[MN15-L] RuCaBa2O6 (space group I4/m, no. 87) (remark: not the ground state): mean density of states in a window of roughly ±0.4 eV centred on EF = 0.320 states/eV per atom, spin polarisation near the Fermi level = 99.46 %, largest on-site spin moment = 1.560 μ_B
[DFT (PBEsol)] Ti3Sc (space group Pmmn, no. 59), Va_Ti (q = 0) center (site 1 of 2), cell size N_atoms = 32: mean density of states in a window of roughly ±0.4 eV centred on EF = 1.358 states/eV per atom
[HSE06 hybrid DFT] CaIrGaSn (space group Cmc21), Bi substituting for Sn, 1 in 8: mean density of states in a window of roughly ±0.4 eV centred on EF = 0.353 states/eV per atom
[MVS] NbTi3Zr2N6 (space group Pm, no. 6), Zr_Ti (q = 0) center (site 2 of 3), cell size N_atoms = 24: mean density of states in a window of roughly ±0.4 eV centred on EF = 0.361 states/eV per atom
[SG4] Cu3Pt (space group Pm-3m, no. 221), Sc_Pt center, 1/8 substitution: mean density of states in a window of roughly ±0.4 eV centred on EF = 0.406 states/eV per atom
[r2SCAN meta-GGA] Mo8P5 (space group Pm, no. 6), As_P center (site 3 of 5), 1/10 substitution: mean density of states in a window of roughly ±0.4 eV centred on EF = 0.552 states/eV per atom
[DFT-LDA] Pd9Ni2Te (space group P4/mmm): mean density of states in a window of roughly ±0.4 eV centred on EF = 1.401 states/eV per atom, spin polarisation near the Fermi level = -23.49 %, largest on-site spin moment = 0.602 μ_B
[DFT-LDA] Sc4S3 (space group Cmmm, no. 65), Se_S center (site 1 of 2), 1/12 substitution: mean density of states in a window of roughly ±0.4 eV centred on EF = 0.578 states/eV per atom
[r2SCAN meta-GGA] ScHfN2 (space group P63/mmc): mean density of states in a window of roughly ±0.4 eV centred on EF = 0.268 states/eV per atom
[HSE06 hybrid DFT] Zn3Sr4Si (space group Pmm2, no. 25): mean density of states in a window of roughly ±0.4 eV centred on EF = 0.579 states/eV per atom
[DFT (PBEsol)] Y6C2N (space group C2/m, no. 12), Va_Y (q = 0) center (next to 3 C), cell size N_atoms = 36 (remark: doubtful: the average over energy may be far from the value at the Fermi level itself, and can even change the other way): mean density of states in a window of roughly ±0.4 eV centred on EF = 0.806 states/eV per atom
[DFT (PBEsol)] Pd3SrP (space group C2/m, no. 12), P_i (q = 0) center, cell size N_atoms = 30: mean density of states in a window of roughly ±0.4 eV centred on EF = 0.354 states/eV per atom
[r2SCAN meta-GGA] NpSb2 (neptunium diantimonide) (space group Cmce, no. 64): mean density of states in a window of roughly ±0.4 eV centred on EF = 0.613 states/eV per atom, spin polarisation near the Fermi level = 60.18 %, largest on-site spin moment = 3.732 μ_B [measured: ordered moment 1.9 μB (LaSb2 type, for Np)]
[r2SCAN+SOC] RuVTi (space group I4mm, no. 107), Nb_Ti center, 1/9 substitution: mean density of states in a window of roughly ±0.4 eV centred on EF = 0.487 states/eV per atom
[r2SCAN+SOC] YLa2Sb2 (space group P4/mbm, no. 127), Sn_Sb center, 1/16 substitution: mean density of states in a window of roughly ±0.4 eV centred on EF = 0.809 states/eV per atom
[BEEF-vdW] Al8Ir2Ti (space group Immm, no. 71), Pb_Al center (next to 7 Al, 3 Ir and 1 Ti), doped with 2.5% lead (remark: doubtful: the average over energy may be far from the value at the Fermi level itself, and can even change the other way): mean density of states in a window of roughly ±0.4 eV centred on EF = 0.335 states/eV per atom